NaYSeTe [R3m] by WC -> hole eff. mass (directional harmonic avg.) 0.364 m0
As$_2$BaCaMg$_2$P$_2$Sr$_2$ [#8] by PBEsol -> hole eff. mass (directional harmonic avg.) 0.480 m0, VRH shear modulus G 27.17 GPa, Hill Young's modulus E$_H$ 67.73 GPa, highest Gamma-point phonon wavenumber of the calculated cell 332.5 cm-1, energy relative to the composition-weighted average of SrCaMgPAs and SrBaMgPAs in their Cmc21 forms 14.56 meV per atom, VRH Poisson's ratio 0.246
SrCaC2O6 [R-3] by PBEsol -> hole eff. mass (directional harmonic avg.) 2.511 m0, VRH shear modulus G 26.77 GPa, Hill Young's modulus E$_H$ 71.70 GPa, highest Gamma-point phonon wavenumber of the calculated cell 1431 cm-1, VRH Poisson's ratio 0.339, longitudinal acoustic velocity (polycrystalline average) 5.934 km/s
AgBiCl$_6$CuK [#146] by vdW-DF-cx (remark: doubtful: it relaxed to a cell whose proportions differ from the given one's by over 8%) -> hole eff. mass (directional harmonic avg.) 3.718 m0
AgCuFr$_2$O$_4$ [#38] by r²SCAN (remark: doubtful) -> hole eff. mass (directional harmonic avg.) 3.311 m0
LiO$_4$SbZn [#82] by TASK (remark: doubtful) -> hole eff. mass (directional harmonic avg.) 5.338 m0
CaMg2Sb2O8 [P-3] by r²SCAN (remark: doubtful) -> hole eff. mass (directional harmonic avg.) 5.596 m0
Hf$_2$O$_6$PbSn [#160] by revTPSS -> hole eff. mass (directional harmonic avg.) 1.005 m0
KS$_3$Sn [#2] by r²SCAN+D3(BJ)-ATM -> hole eff. mass (directional harmonic avg.) 1.593 m0
NaLi2WO3F3 [R3] by HSE06 -> hole eff. mass (directional harmonic avg.) 4.034 m0, energy relative to the composition-weighted average of Na$_3$WO$_3$F$_3$ and Li$_3$WO$_3$F$_3$ in their R3 forms -2.370 meV per atom
NaSrP [R-3m] by SOGGA (remark: doubtful) -> hole eff. mass (directional harmonic avg.) 0.556 m0
Ge$_2$SSe$_2$Sn$_2$Te [#6] by rVV10 -> hole eff. mass (directional harmonic avg.) 0.339 m0, VRH shear modulus G 14.78 GPa, Hill Young's modulus E$_H$ 37.43 GPa, highest Gamma-point phonon wavenumber of the calculated cell 254.3 cm-1, energy relative to the composition-weighted average of Sn$_2$Ge$_2$Se$_3$Te and Sn$_2$Ge$_2$S$_3$Te in their Pm forms -2.731 meV per atom, VRH Poisson's ratio 0.266
CdMgSeTe [#160] by PBEsol -> hole eff. mass (directional harmonic avg.) 0.244 m0, VRH shear modulus G 13.89 GPa, Hill Young's modulus E$_H$ 37.57 GPa, C11 67.23 GPa, C12 34.26 GPa
ordered Sn$_{0.1}$Ge$_{0.1}$Si$_{0.8}$ [#8] by N12 -> hole eff. mass (directional harmonic avg.) 0.215 m0
Cl$_6$CsSb [#148] by PBEsol (remark: doubtful) -> hole eff. mass (directional harmonic avg.) 3.546 m0
Cd$_6$SeTe$_5$ [#146] by r²SCAN+D3(BJ) -> hole eff. mass (directional harmonic avg.) 0.252 m0
Al$_5$As$_5$Ga$_2$P$_2$ [#160] by PBEsol -> hole eff. mass (directional harmonic avg.) 0.240 m0, VRH shear modulus G 42.33 GPa, Hill Young's modulus E$_H$ 106.9 GPa, C11 138.9 GPa, C12 46.41 GPa
BeMg$_3$SeTe$_3$ [#156] by AK13 -> hole eff. mass (directional harmonic avg.) 0.679 m0
SrSiO3 [P212121] by PBEsol (remark: doubtful) -> hole eff. mass (directional harmonic avg.) 3.577 m0
Be2HgZnTe4 [Pmm2] by r²SCAN (remark: doubtful) -> hole eff. mass (directional harmonic avg.) 0.278 m0
ordered Ga$_{0.8}$Al$_{0.2}$P [#44] by r²SCAN+D4 -> hole eff. mass (directional harmonic avg.) 0.253 m0
BaC$_4$N$_4$PbS$_4$ [#5] by TASK (remark: doubtful) -> hole eff. mass (directional harmonic avg.) 2.049 m0
SrCaCdS3 [C2/c] by WC -> hole eff. mass (directional harmonic avg.) 0.752 m0
KH$_3$N$_3$C$_3$O$_3$Cl [#160] by r²SCAN (remark: doubtful) -> hole eff. mass (directional harmonic avg.) 7.318 m0